Simulation summary

Q: What does HSE give for orthorhombic Cd3Zn2Se4Te in Imm2, No. 44?
A: The calculated minimum vertical band gap is 1.261 eV and the hole conductivity effective mass (directional harmonic mean) is 0.506 m_e.

Task: estimate the r²SCAN result for monoclinic Sc6PSb5 in C2/m, No. 12.
Answer: DOS near EF (about ±0.4 eV) 0.174 states/eV per atom

Task: estimate the r²SCAN+D3(BJ) result for rhombohedral VSb3S8 in R-3m, No. 166 (on the lattice of VSb3Se8).
Answer: mean NN distance 2.538 Å and ⟨d⟩ from the S site to its 3 NNs 2.593 Å

Q: What does rMS-RPBEl give for a sheet of PbFI (+1% uniaxial strain in its plane, at right angles to a shortest lattice vector)?
A: The IP is 6.51 eV.

Q: What does GGA-PBEsol give for rhombohedral Mg4Pt2PdAg in R-3m, No. 166?
A: The B0 is 109 GPa.

Q: What does PET-OMat-S (machine-learned potential) give for α-CdIn2Se4 (on the lattice of MgIn2Se4)?
A: The B0 is 32 GPa.

Q: What does GGA-PBEsol give for SrCoGaO6 in P-31m?
A: The atomic volume is 12.6 Å^3/atom.

Task: estimate the GGA-PBEsol result for Ta11Cr in Cmmm (+1.6% biaxial strain in the (100) plane).
Answer: DOS near EF (about ±0.4 eV) 1.257 states/eV per atom, elastic strain energy 7.479 meV/atom and avg. in-plane stress (+ = tension) 4.149 GPa

Task: estimate the HSE result for tetragonal CsHBr2 in I4/mcm, No. 140 (on the lattice of TlHBr2).
Answer: calculated band-gap energy 6.21 eV

Q: What does r²SCAN give for a free-standing 2D crystal of Sb2S3 (+1.6% uniaxial strain along a shortest lattice vector)?
A: The in-plane strain perpendicular to the loading direction is -0.969 %.

Q: What does GGA-PBEsol give for tetragonal MnAl2 in P4/mmm, No. 123 (spins parallel)?
A: The cell length a is 4.203 Å, the lattice parameter c is 2.636 Å, the density is 3.884 g cm⁻³ and the mean NN distance is 2.481 Å.

Q: What does r²SCAN give for orthorhombic Ag2ZnSnS4 in Ama2, No. 40?
A: The cell length a is 8.108 Å, the b-axis length is 8.217 Å, the lattice parameter c is 11.03 Å, the density is 4.775 g cm⁻³ and the mean NN distance is 2.398 Å.
When Ag2ZnSnS4 (pirquitasite, I-4) is measured, the density is 4.822 g/cm³ (calculated from X-ray cell, X-ray diffraction).